transition-state theory on RPBE//r2SCAN+rVV10 predicts that the reaction SiH3(g) + Cl* → SiH3Cl(g) (abstraction by a radical) at a surface Ge atom on Cl-terminated Ge(111) (1.25 nm² cell) (remark: r2SCAN+rVV10 missed its lab check on barriers) has a lg(r/s⁻¹) per free surface site, gas → TS, 1 Torr, 300 °C of 2.2, a lg(r/s⁻¹) per free surface site, gas → TS, 1 Torr, 400 °C of 2.5 and a lg(r/s⁻¹) per free surface site, gas → TS, 1 Torr, 500 °C of 2.8.

transition-state theory on optB88-vdW//r2SCAN+rVV10 gives the reaction W(CO)6 → W(CO)5* + CO on amorphous SiO2 with 4.1 OH per nm² (1.45 nm² cell, gas at 10 Pa) (remark: r2SCAN+rVV10 missed its lab check on sticking probabilities; one patch of a glass that a learned potential made; the slab has a lower form) an Arrhenius activation energy referenced to the adsorbed state at 250 °C of 1.28 eV, a log10 of the first-order rate constant for reaction of the adsorbed species, in s⁻¹, at 250 °C of 1.0, a base-10 logarithm of the reverse rate coefficient in s⁻¹ at 250 °C of 8.9 and a log10 of the reactive sticking coefficient at 250 °C of -8.5.

DD-PBE0 on HSE06 geometries gives P on Ga's site in zinc-blende GaAs in F-43m (charge +1, spin 1/2, about C3v symmetry, nucleus: Ga with 4 As at 2.44 to 2.49 Å, 2.49 Å from the atom with the most spin, mean of 3 alike) a Voronoi atomic spin population ρ of 0.005 electrons.

PBEsol (partly with r2SCAN force constants) + T-matrix and Boltzmann transport predicts that a tantalum atom occupying a silicon lattice site in 3C-carborundum (charge +1, no free-carrier scattering, 1e20 defects/cm³, 300 K, relaxation-time approximation) (remark: the same calculation in r2SCAN missed its lab check on dopants that give free carriers; the defect's scattering is probably a little low; from a small supercell, whose images affect the defect strongly) has a frequency below which phonons carry 50% of the heat of 6.1 THz and a phonon mean free path (MFP) at which cumulative κ reaches 50% of the total of 83 nm.

CCSD(T)//ωB97X-D3(BJ) gives the gas-phase dissociative electron attachment e⁻ + SiHEt → SiEt + H⁻ (remark: not checked against measurements) a thermodynamic energy threshold E$_{thr}$ at 0 K of 2.47 eV.

r2SCAN meta-GGA gives cobalt disilicide in Fm$\bar{3}$m (fluorite-type structure, in tension along [111], other stresses relaxed) (remark: the structure may change to another form before the highest stress) a lateral strain normal to both the tensile axis and [1$\bar{1}$0] at 22.5% elongation of -5.0 %.

r2SCAN-D4//PBE0-D3(BJ) predicts that the gas-phase reaction ZnH(OH) → Zn + H2O (remark: not checked against measurements; the program warned about an electronic state) has a Δ‡H at 298 K (one step) of 262.3 kJ/mol.

r2SCAN meta-GGA predicts that Sn at the (10-12)[1-210] symmetric tilt grain boundary in hcp Ru (one solute atom per 0.69 nm²) (remark: only its sign was checked against measurements) has a Rice-Wang change in cleavage work per impurity atom (negative when embrittling), impurity at its minimum-energy site on either cleaved surface of -2.44 eV and a work of separation with solute minus that without, per area (solute at the most stable site of either fracture surface) of -0.57 J m⁻².

HSE06 (relaxed in HSE06) predicts that interstitial hydrogen in amorphous indium gallium zinc oxide (In:Ga:Zn = 1:3:6) (154-atom sample no. 8, Fermi level at the conduction band minimum, against ½H2) (remark: a learned potential made the glass; not checked against measurements) has a min. E$_f$ over sites (charge state +1) of -0.83 eV and a defect formation energy at the lowest-energy site (q = -1, only the hydride counted for q = -1) of 0.43 eV.

transition-state theory on ωB97M(2)//PBE0-D3(BJ) predicts that the gas-phase reaction SeF2 + NH3 → SeF(NH2) + HF (remark: not checked against measurements; the barrier from the reactants' complex may be much higher) has a log10(k′/s⁻¹), with k′ the pseudo-first-order rate constant at 100 Pa co-reactant and 200 °C of -8.9, a log10(k′/s⁻¹), with k′ the pseudo-first-order rate constant at 100 Pa co-reactant and 300 °C of -6.9 and a log10(k′/s⁻¹), with k′ the pseudo-first-order rate constant at 100 Pa co-reactant and 400 °C of -5.5.

r2SCAN+rVV10 predicts that SiCl$_4$/Si(111)-(2×2) adatom/rest-atom reconstruction (bare) (coverage 0.65 per nm², intact) (remark: this method missed its lab check; at best metastable, as a reacted form is lower in r2SCAN+rVV10) has a binding energy to the surface (negative if bound) of -0.48 eV.

HSE06 + Boltzmann transport with a constant mean free path predicts that NaCl-type lanthanum monoselenide (r2SCAN structure) (remark: the same calculation in r2SCAN missed its lab check; without dispersion, so weakly bound layers or chains may lie too far apart) has a single-band carrier concentration at 295 K from the absolute value of the mean R$_H$ of 2.19 ×10²² cm⁻³ and a Hall-effect mobility at 295 K per nm of carrier mean free path of 2.33 cm²/Vs.